TiIrCu (space group Cmcm), on the lattice of ZrIrCu by r2SCAN+D3(BJ)-ATM => density of states within about 0.2 eV of the Fermi level 0.736 states/eV per atom
MoV3C4 (space group Pmm2) by PBEsol => density of states within about 0.2 eV of the Fermi level 0.753 states/eV per atom, shear modulus (Hill average) 53.00 GPa, Young's modulus (Hill average) 147.5 GPa, Poisson's ratio (Hill average) 0.392, longitudinal speed of sound in a polycrystal 7.447 km/s, transverse speed of sound in a polycrystal 3.143 km/s
Au2 Ge2 Sr1 (space group I4/mmm) by WC => density of states within about 0.2 eV of the Fermi level 0.465 states/eV per atom
Co1 W3 (space group Pm-3n), same cell size and shape as V3Co by SCAN => density of states within about 0.2 eV of the Fermi level 0.815 states/eV per atom, spin polarisation near the Fermi level -25.46 %, largest spin moment on one atom 1.026 μB
CdSiAs2 (space group P-4m2) by PBEsol => density of states within about 0.2 eV of the Fermi level 0.121 states/eV per atom, shear modulus (Hill average) 25.19 GPa, Young's modulus (Hill average) 66.94 GPa, elastic constant C11 98.03 GPa, elastic constant C12 40.67 GPa, elastic constant C13 51.93 GPa
HfZrSi2 (space group Amm2), on the lattice of HfZrGa2 by HSE06 => density of states within about 0.2 eV of the Fermi level 0.248 states/eV per atom, mean Fermi velocity 4.965 10⁵ m/s
Hf1 In1 Ti2 (space group P4/mmm) by optB88-vdW => density of states within about 0.2 eV of the Fermi level 1.031 states/eV per atom
GaAl2PSb2 (space group P3m1), on the lattice of GaAl2PAs2 by LDA => density of states within about 0.2 eV of the Fermi level 0.063 states/eV per atom
HfCo2Ga (space group Fm-3m), -2% uniaxial strain along [111] by PBEsol => density of states within about 0.2 eV of the Fermi level 0.446 states/eV per atom, mean Fermi velocity 3.390 10⁵ m/s, spin polarisation near the Fermi level 56.47 %, largest spin moment on one atom 0.560 μB, energy relative to the unstrained cell 4.566 meV/atom, uniaxial stress, positive in tension -5.711 GPa
ordered Ta0.5Nb0.5 (space group Cmme), same cell size and shape as TaW by r2SCAN+SOC => density of states within about 0.2 eV of the Fermi level 1.302 states/eV per atom, mean Fermi velocity 4.673 10⁵ m/s
Co2 Ru1 W1 (space group P4/mmm) by HSE12s => density of states within about 0.2 eV of the Fermi level 0.175 states/eV per atom, mean Fermi velocity 7.825 10⁵ m/s, shear modulus (Hill average) 194.3 GPa, Young's modulus (Hill average) 486.1 GPa, elastic constant C11 509.1 GPa, elastic constant C12 270.2 GPa
Ni1 Te1 (space group R-3m), -1% uniaxial deformation along [1-100] by r2SCAN => density of states within about 0.2 eV of the Fermi level 0.653 states/eV per atom, mean Fermi velocity 5.190 10⁵ m/s
BSi2Sb (space group I-42d), on the lattice of BSi2As by PBEsol => density of states within about 0.2 eV of the Fermi level 0.100 states/eV per atom
Co1 Si1 Y1 (space group P4/nmm) by OFR2 => density of states within about 0.2 eV of the Fermi level 0.703 states/eV per atom, spin polarisation near the Fermi level 21.53 %, largest spin moment on one atom 0.115 μB
B33 NiTi (space group Cmcm), biaxial ε_∥ = -1.5%, (001) plane by PBEsol => density of states within about 0.2 eV of the Fermi level 0.713 states/eV per atom, mean Fermi velocity 2.080 10⁵ m/s, energy relative to the unstrained cell 3.826 meV/atom, mean in-plane stress, positive in tension -3.137 GPa
Ag7Si (space group Fm-3m) by HSE06 => density of states within about 0.2 eV of the Fermi level 0.255 states/eV per atom
TiV2N (space group P4/nmm) by HSE06 => density of states within about 0.2 eV of the Fermi level 0.522 states/eV per atom
Au3 Mg1 Mo2 (space group P4/mmm) by r2SCAN+SOC => density of states within about 0.2 eV of the Fermi level 0.619 states/eV per atom
Ag1 Mg1 Sr2 (space group Amm2), same cell size and shape as Sr2AgZn by r2SCAN => density of states within about 0.2 eV of the Fermi level 0.711 states/eV per atom, mean Fermi velocity 4.275 10⁵ m/s, Drude plasma energy (mean over directions) 3.782 eV, resistivity times mean free path, ρλ (mean over directions) 19.13 10⁻¹⁶ Ω m²
TiAu5 (space group P-62m), on the lattice of ScAu5 by optB88-vdW (remark: doubtful: the average over energy may be far from the value at the Fermi level itself, and can even change the other way) => density of states within about 0.2 eV of the Fermi level 0.777 states/eV per atom
ordered Ti0.5Zr0.5B2 (space group P6/mmm) by r2SCAN => density of states within about 0.2 eV of the Fermi level 0.131 states/eV per atom, shear modulus (Hill average) 250.4 GPa, Young's modulus (Hill average) 563.0 GPa, elastic constant C11 619.7 GPa, elastic constant C12 55.76 GPa, elastic constant C13 113.7 GPa
Al1 Nb1 Rh2 (space group P4/mmm) by r2SCAN+rVV10 => density of states within about 0.2 eV of the Fermi level 0.507 states/eV per atom, mean Fermi velocity 6.074 10⁵ m/s, Drude plasma energy (mean over directions) 6.406 eV, Drude plasma energy (in the basal plane) 6.298 eV, Drude plasma energy (along c) 6.617 eV, resistivity times mean free path, ρλ (mean over directions) 8.364 10⁻¹⁶ Ω m²
orthorhombic VIr, -2.4% uniaxial deformation along [010] by r2SCAN => density of states within about 0.2 eV of the Fermi level 0.508 states/eV per atom, mean Fermi velocity 3.130 10⁵ m/s, energy relative to the unstrained cell 8.061 meV/atom, uniaxial stress, positive in tension -7.767 GPa
L12 ZrAl3, at 3 GPa by vdW-DF3-opt1 => density of states within about 0.2 eV of the Fermi level 0.449 states/eV per atom, mean Fermi velocity 7.191 10⁵ m/s
Cd1 Cu1 O1 S1 (space group P4/nmm) by WC => density of states within about 0.2 eV of the Fermi level 0.309 states/eV per atom
C4 Ta3 Zr1 (space group P-6m2) by HSE12+SOC => density of states within about 0.2 eV of the Fermi level 0.251 states/eV per atom
Ca4 Pd1 Pt1 (space group C2/m) by HSE06 => density of states within about 0.2 eV of the Fermi level 0.370 states/eV per atom
As1 Cu2 (space group P4/nmm) by optB86b-vdW => density of states within about 0.2 eV of the Fermi level 0.365 states/eV per atom
Ge1 Sb2 Se2 Te2 (space group R-3m), biaxial ε_∥ = +1%, (10-10) plane by r2SCAN => density of states within about 0.2 eV of the Fermi level 0.108 states/eV per atom, energy relative to the unstrained cell 1.520 meV/atom, mean in-plane stress, positive in tension 0.870 GPa
Ag4 Ni1 Rh1 (space group I422) by optB86b-vdW => density of states within about 0.2 eV of the Fermi level 0.660 states/eV per atom, spin polarisation near the Fermi level -26.67 %, largest spin moment on one atom 0.585 μB
Ga2 Nb1 Rh3 (space group P4/mmm) by HSEsol => density of states within about 0.2 eV of the Fermi level 0.261 states/eV per atom, shear modulus (Hill average) 109.3 GPa, Young's modulus (Hill average) 285.9 GPa, elastic constant C11 384.8 GPa, elastic constant C12 173.3 GPa, elastic constant C13 183.0 GPa
LaZnSi (space group P-6m2), +2% biaxial strain in the (0001) plane by HSE06 => density of states within about 0.2 eV of the Fermi level 0.507 states/eV per atom, mean Fermi velocity 4.631 10⁵ m/s, energy relative to the unstrained cell 10.65 meV/atom, mean in-plane stress, positive in tension 3.679 GPa